4H-Ge (space group P63/mmc), +3.38% shear strain between [1-100] and [0001] by PBEsol -> lowest ω_opt(Γ) (< 0 if imaginary) 46.54 cm⁻¹
rhombohedral YOF (space group R-3m) by PBEsol -> lowest ω_opt(Γ) (< 0 if imaginary) 135.7 cm⁻¹, ε∞ (isotropic average) 3.479, n∞ (orientational average) 1.865, Δn (ne − no) -0.070; vs expt.: YOF (orthorhombic): refractive index = 1.76 (at 589 nm)
Al₈Co₂InCa (space group Cmmm, #65) by MACE-MPA-0 (machine-learned potential) -> lowest ω_opt(Γ) (< 0 if imaginary) 28.28 cm⁻¹
Ti₂TaBa₃O₉ (space group Cmmm, #65) by PBEsol -> lowest ω_opt(Γ) (< 0 if imaginary) 90.45 cm⁻¹